Relaxed structures from a DFT study of a C vacancy near the interface of SiO2 on the polar faces of 4H-SiC (model 3)

They can include metastable forms and reference structures, such as a clean host or a free molecule. Learned potentials proposed many of the starting structures, and made any amorphous part.

A periodic cell (C90H8O62Si119, charge -2), relaxed in r2SCAN:
279
Lattice="11.0972 0 0 -0.4268 11.089 0 -0.2774 0.1456 26.3739" pbc="T T T"
C 4.135 4.505 0.593
C 3.288 7.492 0.575
C 0.05 0.06 0.732
C 8.046 0.799 0.652
C 5.042 1.535 0.682
C 1.972 2.192 0.739
C 10.145 3.02 0.714
C 7.147 3.77 0.663
C 1.169 5.229 0.731
C 6.329 6.716 0.738
C 5.524 9.654 0.657
C 9.316 5.973 0.772
C 0.347 8.18 0.777
C 8.527 8.992 0.802
C 2.428 10.417 0.823
Si 3.728 2.76 1.23
Si 9.786 1.273 1.269
Si 6.75 2.035 1.303
Si 0.74 3.506 1.331
Si 8.865 4.25 1.314
Si 5.865 4.99 1.296
Si 2.878 5.747 1.262
Si 8.048 7.209 1.327
Si 5.03 7.948 1.29
Si 4.202 10.894 1.271
Si -0.088 6.463 1.363
Si 2.042 8.665 1.366
Si 10.245 9.453 1.401
Si 7.191 10.194 1.355
Si 1.638 0.551 1.61
C 3.736 2.769 3.148
C 9.746 1.285 3.186
C 6.742 2.029 3.183
C 0.762 3.507 3.217
C 8.871 4.244 3.201
C 5.875 4.986 3.175
C 2.899 5.738 3.163
C -0.078 6.467 3.24
C 8.039 7.221 3.204
C 5.028 7.949 3.175
C 2.054 8.673 3.244
C 7.184 10.176 3.216
C 4.184 10.897 3.177
C 10.194 9.433 3.27
C 1.627 0.551 3.395
Si 6.316 0.304 3.841
Si 8.454 2.517 3.834
Si 5.45 3.262 3.814
Si 2.474 4.01 3.829
Si 7.593 5.483 3.831
Si 4.6 6.221 3.822
Si 6.751 8.442 3.827
Si 3.758 9.178 3.85
Si 3.357 1.056 3.88
Si 0.327 1.803 3.906
Si 10.582 4.745 3.862
Si 1.629 6.952 3.875
Si 9.745 7.702 3.877
Si 0.785 9.893 3.946
Si 8.898 10.661 3.87
C 6.316 0.3 5.725
C 8.451 2.52 5.725
C 5.454 3.26 5.702
C 2.48 4.012 5.723
C 10.589 4.75 5.749
C 7.594 5.482 5.718
C 4.609 6.223 5.701
C 6.761 8.44 5.695
C 3.76 9.182 5.728
C 3.341 1.053 5.755
C 0.336 1.8 5.779
C 1.634 6.96 5.76
C 9.743 7.7 5.76
C 0.782 9.907 5.811
C 8.891 10.657 5.754
Si 5.878 4.988 6.348
Si 5.055 7.949 6.33
Si 1.625 0.561 6.412
Si 9.728 1.295 6.389
Si 6.734 2.028 6.351
Si 3.753 2.78 6.372
Si 0.777 3.529 6.397
Si 8.878 4.253 6.361
Si 2.916 5.736 6.391
Si -0.071 6.475 6.403
Si 8.026 7.208 6.365
Si 2.073 8.675 6.428
Si 10.166 9.42 6.421
Si 7.174 10.153 6.366
Si 4.182 10.899 6.381
C 6.726 2.023 8.223
C 3.739 2.772 8.244
C 8.883 4.257 8.233
C 5.87 4.982 8.216
C 8.034 7.204 8.236
C 5.092 7.958 8.153
C 7.174 10.148 8.24
C 4.165 10.897 8.244
C 1.61 0.565 8.293
C 9.726 1.293 8.257
C 0.78 3.537 8.28
C 2.922 5.74 8.268
C -0.063 6.485 8.286
C 2.077 8.683 8.305
C 10.168 9.42 8.304
Si 7.161 3.76 8.84
Si 10.995 0.064 8.935
Si 8.01 0.784 8.862
Si 5.005 1.531 8.877
Si 2.046 2.292 8.931
Si 10.161 3.019 8.884
Si 4.162 4.487 8.906
Si 1.228 5.27 8.94
Si 9.316 5.991 8.889
Si 6.313 6.718 8.871
Si 3.454 7.478 8.938
Si 8.451 8.915 8.918
Si 5.449 9.654 8.884
Si 2.463 10.411 8.938
Si 0.379 8.204 8.967
C 7.978 0.754 10.726
C 7.162 3.744 10.7
C 6.241 6.694 10.711
C 5.361 9.615 10.731
C 10.96 0.07 10.839
C 4.982 1.522 10.756
C 2.023 2.306 10.837
C 10.152 3.007 10.76
C 4.149 4.422 10.784
C 1.229 5.294 10.839
C 9.314 5.997 10.769
C 8.437 8.897 10.819
C 2.412 10.478 10.819
C 0.392 8.222 10.881
Si 6.704 2.014 11.276
Si 8.873 4.257 11.31
Si 5.854 4.993 11.29
Si 4.363 7.752 11.263
Si 1.574 0.581 11.449
Si 9.639 1.293 11.417
Si 0.754 3.555 11.428
Si 7.933 7.153 11.401
Si 7.069 10.092 11.352
Si 4.154 10.869 11.374
Si 3.749 2.759 11.473
Si -0.069 6.503 11.469
Si 10.146 9.431 11.507
Si 2.98 5.719 11.581
Si 2.146 8.755 11.594
C 6.681 1.995 13.09
C 8.876 4.261 13.14
C 5.81 4.984 13.117
C 4.893 7.862 13.242
C 7.077 10.101 13.231
C 1.556 0.594 13.342
C 9.57 1.298 13.342
C 0.674 3.521 13.315
C 7.959 7.112 13.335
C 4.141 10.874 13.278
C -0.103 6.501 13.391
C 3.756 2.768 13.471
C 2 8.755 13.543
C 10.1 9.463 13.468
C 2.814 5.633 13.563
Si 6.272 0.324 13.751
Si 0.191 1.796 13.845
Si 6.622 8.336 13.761
Si 3.318 1.012 13.925
Si 8.246 2.655 13.852
Si 5.609 3.3 13.882
Si 10.485 4.774 13.886
Si 7.487 5.274 13.863
Si 4.583 6.144 13.873
Si 9.644 7.688 13.992
Si 3.793 9.15 13.984
Si 8.716 10.65 13.959
Si 2.35 3.901 14.09
Si 1.603 6.997 14.075
Si 0.734 9.999 14.102
C 7.13 3.729 15.104
O 6.398 0.543 15.379
O 6.631 8.268 15.408
O 0.02 1.849 15.465
O 10.226 4.861 15.537
O 4.883 5.916 15.492
H 9.62 7.655 15.478
O 3.355 0.83 15.56
O 4.166 9.16 15.638
O 8.418 10.675 15.608
O 1.994 3.588 15.732
O 1.671 7.167 15.737
O 0.896 10.27 15.766
H 7.136 3.727 16.19
Si 7.073 11.09 16.422
Si 0.936 2.613 16.542
Si 5.515 8.747 16.469
Si 2.325 0.162 16.607
Si 10.502 4.872 17.118
Si 4.718 6.051 17.07
Si 1.845 6.716 17.266
O 6.288 9.937 17.274
O 7.873 1.189 17.448
O 1.626 1.423 17.383
O -0.092 3.389 17.534
O 3.187 5.871 17.511
O 5.216 7.536 17.512
O 0.61 5.79 17.623
O 5.518 4.875 17.833
O 2.678 10.529 17.823
O 9.305 5.514 18.023
O 1.819 7.825 18.457
Si 7.589 1.646 18.941
O 7.037 3.163 19.034
Si 5.728 4.095 19.218
Si 9.621 6.271 19.441
Si 2.566 10.526 19.427
O 10.49 7.657 19.452
O 4.469 3.163 19.643
O 6.518 0.667 19.688
Si 0.901 8.209 19.738
O 8.988 1.574 19.765
O 3.829 9.618 19.918
O 1.153 9.819 19.872
O 8.173 6.67 20.027
O 3.06 0.928 20.084
O 5.988 5.191 20.382
O 10.416 5.172 20.354
O 5.868 7.855 20.508
Si 3.849 2.169 20.77
Si 6.767 6.544 20.795
Si 4.771 8.926 21.031
O 1.334 7.612 21.198
Si 6.279 0.587 21.298
Si 9.054 1.673 21.368
O 5.031 1.532 21.685
O 2.925 3.039 21.768
O 9.416 3.173 21.806
Si 10.353 4.483 21.81
O 5.582 10.144 21.752
O 10.139 0.655 21.987
O 7.611 1.215 21.976
O 3.805 8.122 22.039
O 2.791 5.692 22.092
Si 2.463 7.27 22.305
O 0.692 4.133 22.441
O 7.103 6.405 22.38
Si 2.295 4.248 22.629
O 9.636 5.543 22.776
O 8.759 9.642 23.242
Si 8.256 6.005 23.429
Si 9.517 11.064 23.434
O 2.023 7.595 23.867
O -0.111 11.034 24.101
O 2.708 4.192 24.209
O 8.69 7.288 24.29
O 9.041 0.842 24.445
Si 8.077 8.749 24.411
O 7.76 4.929 24.495
O 6.471 8.627 24.505
O 7.16 2.441 24.643
O 5.282 4.125 24.597
O 5.976 11.111 24.647
O 4.09 6.406 24.739
O 3.981 9.11 24.668
Si 3.925 4.825 25.108
Si 3.185 7.734 25.051
Si 7.606 1.003 25.18
Si 6.762 3.88 25.194
Si 5.402 9.681 25.183
Si 0.835 0.4 25.558
O 1.376 1.974 25.688
O 8.562 9.448 25.774
O 1.76 10.555 25.769
H 4.771 1.666 25.957
H 9.902 3.189 25.99
H 0.836 5.369 26.006
H 6.069 6.857 26.017
H 9.085 6.127 26.059
H 0.067 8.336 26.053

A periodic cell (C90H8O62Si119, charge -1, net moment 1 μB), relaxed in r2SCAN:
279
Lattice="11.0972 0 0 -0.4268 11.089 0 -0.2774 0.1456 26.3739" pbc="T T T"
C 4.143 4.507 0.595
C 3.297 7.495 0.579
C 0.06 0.064 0.736
C 8.056 0.803 0.654
C 5.051 1.539 0.686
C 1.981 2.195 0.744
C 10.154 3.024 0.718
C 7.157 3.774 0.665
C 1.177 5.231 0.734
C 6.337 6.72 0.741
C 5.532 9.658 0.66
C 9.325 5.976 0.774
C 0.356 8.183 0.78
C 8.535 8.995 0.803
C 2.437 10.421 0.827
Si 3.737 2.764 1.23
Si 9.795 1.276 1.267
Si 6.759 2.038 1.301
Si 0.749 3.509 1.333
Si 8.873 4.253 1.312
Si 5.873 4.993 1.294
Si 2.887 5.75 1.26
Si 8.057 7.213 1.325
Si 5.037 7.952 1.288
Si 4.21 10.898 1.271
Si -0.079 6.466 1.362
Si 2.051 8.668 1.366
Si 10.254 9.456 1.399
Si 7.199 10.199 1.352
Si 1.647 0.554 1.613
C 9.755 1.289 3.189
C 6.751 2.033 3.186
C 3.744 2.774 3.155
C 0.772 3.51 3.224
C 8.88 4.247 3.203
C 5.883 4.99 3.178
C 2.908 5.742 3.167
C -0.069 6.469 3.243
C 8.048 7.224 3.205
C 5.037 7.953 3.179
C 2.063 8.676 3.248
C 7.194 10.18 3.217
C 4.192 10.902 3.182
C 10.204 9.436 3.273
C 1.637 0.553 3.401
Si 6.325 0.309 3.837
Si 8.463 2.52 3.831
Si 5.459 3.266 3.812
Si 2.483 4.016 3.83
Si 7.601 5.486 3.827
Si 4.608 6.225 3.819
Si 6.761 8.446 3.82
Si 3.767 9.182 3.847
Si 3.366 1.061 3.88
Si 0.337 1.805 3.906
Si 10.59 4.748 3.86
Si 1.638 6.955 3.873
Si 9.754 7.705 3.873
Si 0.795 9.895 3.947
Si 8.908 10.665 3.866
C 6.325 0.304 5.727
C 8.459 2.522 5.727
C 5.462 3.264 5.707
C 2.488 4.02 5.734
C 7.601 5.485 5.72
C 4.616 6.228 5.706
C 6.774 8.445 5.692
C 3.769 9.187 5.733
C 3.35 1.06 5.762
C 0.347 1.802 5.785
C 10.597 4.751 5.752
C 1.642 6.963 5.765
C 9.753 7.703 5.76
C 0.795 9.907 5.82
C 8.903 10.66 5.754
Si 6.743 2.032 6.347
Si 5.886 4.992 6.343
Si 5.069 7.956 6.313
Si 1.636 0.563 6.413
Si 9.738 1.297 6.386
Si 3.761 2.787 6.374
Si 0.785 3.53 6.396
Si 8.885 4.254 6.357
Si 2.923 5.745 6.394
Si -0.064 6.475 6.398
Si 8.037 7.211 6.356
Si 2.085 8.674 6.43
Si 10.175 9.422 6.416
Si 7.187 10.159 6.356
Si 4.191 10.905 6.377
C 5.115 7.969 8.141
C 6.732 2.027 8.225
C 8.887 4.256 8.235
C 5.875 4.989 8.221
C 8.046 7.207 8.235
C 7.189 10.156 8.238
C 4.174 10.903 8.25
C 1.622 0.562 8.303
C 9.735 1.294 8.258
C 3.745 2.784 8.254
C 0.786 3.536 8.284
C 2.928 5.759 8.29
C -0.06 6.484 8.286
C 2.093 8.674 8.325
C 10.178 9.42 8.304
Si 7.164 3.762 8.836
Si 6.331 6.721 8.842
Si -0.094 0.063 8.935
Si 8.02 0.793 8.858
Si 5.009 1.542 8.875
Si 2.051 2.292 8.933
Si 10.164 3.019 8.883
Si 4.162 4.502 8.912
Si 1.223 5.269 8.94
Si 9.321 5.987 8.883
Si 3.494 7.492 8.937
Si 8.462 8.92 8.912
Si 5.469 9.671 8.855
Si 2.472 10.403 8.941
Si 0.378 8.198 8.965
C 7.976 0.761 10.725
C 7.145 3.755 10.699
C 6.244 6.715 10.708
C 5.383 9.626 10.727
C 10.963 0.064 10.843
C 4.973 1.533 10.757
C 2.025 2.29 10.843
C 10.139 2.999 10.762
C 4.117 4.483 10.8
C 1.179 5.266 10.84
C 9.293 5.99 10.765
C 8.436 8.902 10.819
C 2.425 10.409 10.83
C 0.351 8.206 10.88
Si 4.671 7.833 11.194
Si 6.699 2.02 11.279
Si 8.862 4.252 11.314
Si 5.842 4.995 11.298
Si 9.64 1.29 11.422
Si 0.735 3.529 11.434
Si 7.955 7.161 11.409
Si 7.097 10.112 11.358
Si 4.146 10.876 11.382
Si 1.581 0.554 11.456
Si 3.736 2.782 11.484
Si -0.104 6.487 11.475
Si 10.137 9.433 11.514
Si 2.862 5.745 11.607
Si 2.069 8.672 11.608
C 6.68 1.997 13.091
C 8.873 4.259 13.142
C 5.812 4.986 13.118
C 4.904 7.864 13.183
C 7.083 10.104 13.232
C 1.561 0.586 13.343
C 9.569 1.295 13.347
C 0.671 3.514 13.319
C 7.963 7.112 13.333
C 4.146 10.876 13.275
C -0.11 6.494 13.396
C 3.755 2.772 13.474
C 2.004 8.738 13.533
C 10.104 9.459 13.474
C 2.806 5.639 13.562
Si 6.276 0.328 13.757
Si 6.638 8.341 13.759
Si 3.32 1.013 13.93
Si 0.192 1.789 13.851
Si 8.245 2.654 13.857
Si 5.609 3.301 13.888
Si 10.48 4.765 13.898
Si 7.489 5.271 13.87
Si 4.582 6.141 13.863
Si 9.646 7.686 14.002
Si 3.795 9.15 13.962
Si 8.722 10.65 13.971
Si 2.345 3.894 14.098
Si 1.592 6.992 14.091
Si 0.74 9.997 14.107
C 7.127 3.731 15.107
O 6.405 0.547 15.38
O 6.62 8.254 15.396
O 0.026 1.835 15.468
O 10.216 4.851 15.542
O 4.876 5.95 15.477
H 9.612 7.651 15.486
O 3.364 0.824 15.559
O 4.17 9.133 15.603
O 8.416 10.665 15.613
O 1.99 3.584 15.732
O 1.654 7.173 15.74
O 0.916 10.258 15.762
H 7.132 3.727 16.193
Si 7.074 11.09 16.43
Si 5.51 8.739 16.465
Si 2.339 0.155 16.613
Si 0.936 2.605 16.55
Si 10.494 4.864 17.128
Si 4.713 6.05 17.065
Si 1.838 6.713 17.272
O 6.279 9.931 17.261
O 1.635 1.416 17.381
O 7.882 1.182 17.453
O -0.097 3.379 17.533
O 3.181 5.863 17.487
O 5.208 7.535 17.508
O 0.609 5.779 17.616
O 5.514 4.868 17.808
O 2.695 10.521 17.821
O 9.302 5.513 18.028
O 1.823 7.819 18.458
Si 7.595 1.651 18.946
O 7.039 3.167 19.011
Si 5.729 4.097 19.205
Si 9.623 6.272 19.448
O 10.496 7.656 19.446
Si 2.577 10.524 19.43
O 4.472 3.165 19.63
O 6.525 0.67 19.688
Si 0.904 8.211 19.742
O 8.993 1.589 19.767
O 3.836 9.615 19.919
O 1.159 9.82 19.862
O 8.177 6.676 20.03
O 3.069 0.93 20.075
O 5.989 5.201 20.357
O 10.423 5.171 20.352
O 5.875 7.86 20.513
Si 3.854 2.174 20.764
Si 6.769 6.545 20.796
Si 4.777 8.929 21.039
O 1.339 7.617 21.199
Si 6.285 0.592 21.301
Si 9.06 1.68 21.373
O 5.036 1.54 21.68
O 2.93 3.046 21.758
O 9.421 3.178 21.814
Si 10.361 4.487 21.812
O 5.585 10.151 21.756
O 10.145 0.66 21.988
O 7.616 1.22 21.978
O 3.81 8.126 22.045
O 2.796 5.697 22.095
Si 2.467 7.273 22.309
O 0.699 4.135 22.444
O 7.104 6.39 22.378
Si 2.302 4.25 22.627
O 9.645 5.554 22.77
O 8.767 9.646 23.245
Si 8.264 6.004 23.427
Si 9.525 11.068 23.434
O 2.026 7.599 23.871
O -0.102 11.038 24.103
O 2.72 4.191 24.207
O 8.691 7.289 24.29
O 9.051 0.845 24.449
Si 8.084 8.752 24.411
O 7.78 4.926 24.499
O 6.478 8.631 24.51
O 7.165 2.443 24.646
O 5.294 4.134 24.599
O 4.096 6.41 24.744
O 3.986 9.115 24.672
O 5.983 11.115 24.651
Si 3.934 4.829 25.104
Si 3.191 7.738 25.051
Si 7.615 1.005 25.179
Si 6.774 3.885 25.192
Si 5.408 9.686 25.182
Si 0.845 0.404 25.557
O 1.386 1.978 25.695
O 8.574 9.448 25.777
O 1.768 10.557 25.774
H 4.779 1.671 25.961
H 9.914 3.194 25.993
H 0.844 5.369 26.009
H 6.076 6.862 26.02
H 9.093 6.13 26.06
H 0.077 8.339 26.056

A periodic cell (C90H8O62Si119), relaxed in r2SCAN:
279
Lattice="11.0972 0 0 -0.4268 11.089 0 -0.2774 0.1456 26.3739" pbc="T T T"
C 4.117 4.512 0.597
C 3.265 7.5 0.577
C 0.03 0.07 0.737
C 8.024 0.804 0.662
C 5.021 1.543 0.689
C 1.951 2.202 0.74
C 10.122 3.03 0.721
C 7.129 3.78 0.67
C 1.147 5.239 0.735
C 5.5 9.66 0.664
C 9.289 5.983 0.786
C 6.304 6.724 0.75
C 0.323 8.19 0.779
C 8.5 8.999 0.81
C 2.408 10.428 0.831
Si 3.708 2.769 1.227
Si 9.764 1.28 1.265
Si 6.73 2.043 1.3
Si 0.719 3.516 1.327
Si 8.841 4.259 1.315
Si 5.843 4.997 1.297
Si 2.858 5.756 1.255
Si 8.02 7.22 1.335
Si 5.004 7.956 1.289
Si 4.181 10.901 1.27
Si -0.113 6.474 1.358
Si 2.02 8.674 1.361
Si 10.218 9.463 1.393
Si 7.164 10.199 1.359
Si 1.617 0.564 1.607
C 9.721 1.294 3.191
C 6.719 2.038 3.19
C 3.714 2.78 3.159
C 0.741 3.519 3.222
C 8.847 4.253 3.209
C 5.851 4.996 3.188
C 2.877 5.748 3.169
C -0.106 6.477 3.242
C 8.006 7.232 3.223
C 5 7.956 3.188
C 2.028 8.684 3.249
C 7.154 10.178 3.232
C 4.16 10.906 3.186
C 10.162 9.442 3.268
C 1.605 0.567 3.396
Si 6.292 0.314 3.839
Si 8.431 2.526 3.829
Si 5.429 3.271 3.813
Si 2.452 4.023 3.827
Si 7.569 5.49 3.831
Si 4.575 6.231 3.826
Si 6.712 8.447 3.843
Si 3.735 9.186 3.846
Si 3.335 1.066 3.875
Si 0.302 1.815 3.898
Si 10.558 4.754 3.854
Si 1.602 6.96 3.861
Si 9.716 7.712 3.871
Si 0.751 9.91 3.922
Si 8.867 10.67 3.863
C 6.292 0.309 5.732
C 8.429 2.528 5.729
C 5.437 3.27 5.714
C 2.46 4.028 5.741
C 10.566 4.757 5.748
C 7.571 5.488 5.729
C 4.581 6.231 5.728
C 6.708 8.439 5.742
C 3.73 9.191 5.741
C 3.321 1.064 5.762
C 0.31 1.816 5.779
C 1.604 6.97 5.755
C 9.71 7.71 5.764
C 0.736 9.933 5.785
C 8.852 10.666 5.757
Si 6.718 2.034 6.346
Si 5.861 4.995 6.349
Si 1.597 0.579 6.387
Si 9.704 1.303 6.38
Si 3.737 2.792 6.369
Si 0.755 3.541 6.391
Si 8.86 4.257 6.354
Si 2.887 5.755 6.391
Si -0.101 6.479 6.384
Si 7.998 7.211 6.367
Si 4.995 7.949 6.371
Si 2.017 8.705 6.364
Si 10.127 9.435 6.396
Si 7.141 10.16 6.371
Si 4.165 10.91 6.373
C 6.72 2.023 8.228
C 8.875 4.256 8.236
C 5.864 4.988 8.236
C 1.978 8.746 8.222
C 1.589 0.59 8.279
C 9.71 1.296 8.258
C 3.735 2.791 8.251
C 0.769 3.547 8.285
C 2.892 5.777 8.311
C -0.089 6.486 8.276
C 8.002 7.206 8.253
C 4.987 7.943 8.273
C 10.12 9.439 8.286
C 7.137 10.143 8.264
C 4.158 10.902 8.253
Si 7.163 3.752 8.837
Si 10.982 0.071 8.919
Si 8.002 0.781 8.863
Si 5.005 1.541 8.871
Si 2.041 2.306 8.917
Si 10.157 3.019 8.88
Si 4.16 4.505 8.906
Si 1.204 5.275 8.944
Si 9.301 5.985 8.883
Si 6.293 6.71 8.875
Si 3.225 7.569 8.921
Si 0.303 8.218 8.907
Si 8.428 8.918 8.916
Si 5.424 9.648 8.903
Si 2.44 10.447 8.878
C 8 0.729 10.735
C 7.201 3.718 10.701
C -0.11 0.06 10.83
C 5.015 1.493 10.756
C 2.063 2.291 10.827
C 10.19 2.997 10.76
C 4.203 4.419 10.79
C 1.292 5.305 10.849
C 9.349 5.97 10.771
C 6.333 6.658 10.751
C 0.336 8.208 10.825
C 8.455 8.882 10.831
C 5.381 9.536 10.788
C 2.452 10.441 10.77
Si 6.738 1.99 11.285
Si 8.911 4.232 11.316
Si 5.918 4.928 11.319
Si 2.073 8.707 11.327
Si 1.605 0.567 11.429
Si 9.675 1.281 11.42
Si 0.797 3.541 11.43
Si 8.038 7.137 11.446
Si 7.128 10.08 11.393
Si 4.175 10.851 11.388
Si 3.785 2.737 11.478
Si -0.042 6.48 11.467
Si 4.946 7.703 11.47
Si 10.152 9.434 11.504
Si 3.077 5.688 11.611
C 6.737 1.974 13.095
C 8.93 4.236 13.139
C 5.883 4.957 13.136
C 1.626 0.569 13.31
C 9.629 1.28 13.34
C 0.738 3.501 13.309
C 5.057 7.845 13.322
C 2.135 8.664 13.332
C 7.152 10.086 13.265
C 4.204 10.855 13.273
C -0.035 6.473 13.383
C 8.048 7.091 13.376
C 3.817 2.748 13.46
C 10.174 9.441 13.463
C 2.905 5.613 13.552
Si 6.337 0.312 13.772
Si 0.253 1.773 13.838
Si 3.381 0.996 13.921
Si 8.307 2.632 13.861
Si 5.673 3.27 13.903
Si 10.54 4.742 13.892
Si 7.562 5.24 13.897
Si 4.675 6.104 13.923
Si 6.765 8.335 13.866
Si 1.681 6.967 14.029
Si 9.741 7.665 14.017
Si 3.881 9.133 13.958
Si 0.84 9.956 14.013
Si 8.794 10.646 13.993
Si 2.413 3.866 14.091
C 7.193 3.698 15.12
O 6.452 0.539 15.388
O 0.08 1.822 15.45
O 3.432 0.823 15.546
O 10.238 4.805 15.522
O 4.982 5.906 15.518
H 9.729 7.646 15.5
O 6.729 8.257 15.495
O 4.23 9.13 15.6
O 8.468 10.672 15.629
O 2.066 3.546 15.715
O 1.761 7.23 15.664
O 1.074 10.168 15.663
H 7.203 3.688 16.205
Si 1.004 2.573 16.537
Si 5.557 8.747 16.505
Si 7.12 11.097 16.453
Si 2.417 0.104 16.579
Si 10.542 4.843 17.108
Si 4.752 6.047 17.1
Si 1.879 6.745 17.207
O 1.667 1.344 17.337
O 6.304 9.956 17.29
O 3.201 5.865 17.437
O 7.921 1.196 17.463
O 0.001 3.377 17.522
O 0.635 5.818 17.491
O 5.218 7.544 17.531
O 2.754 10.485 17.802
O 5.536 4.878 17.864
O 9.354 5.463 18.025
O 1.843 7.826 18.409
Si 7.615 1.648 18.963
O 7.053 3.16 19.027
Si 5.746 4.084 19.249
Si 9.642 6.244 19.444
O 10.524 7.623 19.414
Si 2.599 10.507 19.416
O 4.483 3.153 19.647
O 6.544 0.658 19.688
Si 0.926 8.197 19.706
O 9.01 1.591 19.785
O 1.171 9.809 19.819
O 3.848 9.596 19.925
O 3.078 0.918 20.047
O 8.187 6.647 20
O 6.01 5.176 20.41
O 10.436 5.158 20.367
O 5.89 7.84 20.5
Si 3.856 2.151 20.768
Si 6.793 6.535 20.801
Si 4.794 8.906 21.04
O 1.374 7.607 21.159
Si 6.292 0.572 21.301
Si 9.057 1.685 21.391
O 5.03 1.502 21.678
O 2.932 3.02 21.765
O 9.4 3.188 21.835
Si 10.364 4.48 21.831
O 5.607 10.127 21.753
O 10.139 0.664 22.006
O 7.611 1.218 21.985
O 3.832 8.097 22.047
O 2.789 5.676 22.091
Si 2.477 7.256 22.293
O 0.699 4.102 22.448
O 7.144 6.414 22.38
Si 2.301 4.228 22.628
O 9.672 5.56 22.795
O 8.735 9.645 23.251
Si 8.283 6.008 23.441
Si 9.501 11.063 23.444
O 2.015 7.596 23.848
O -0.127 11.021 24.112
O 2.712 4.18 24.211
O 8.688 7.292 24.318
Si 8.058 8.748 24.418
O 9.031 0.844 24.461
O 7.782 4.921 24.499
O 6.452 8.619 24.519
O 5.285 4.151 24.601
O 7.139 2.441 24.657
O 4.074 6.414 24.75
O 3.959 9.12 24.672
O 5.963 11.109 24.653
Si 3.165 7.741 25.04
Si 3.918 4.831 25.104
Si 7.591 1.002 25.182
Si 6.762 3.891 25.192
Si 5.384 9.682 25.182
Si 0.818 0.406 25.557
O 1.357 1.982 25.693
O 8.532 9.457 25.784
O 1.743 10.564 25.779
H 4.75 1.674 25.964
H 9.879 3.2 25.996
H 0.816 5.379 26.009
H 6.047 6.866 26.029
H 9.046 6.144 26.072
H 0.045 8.345 26.054
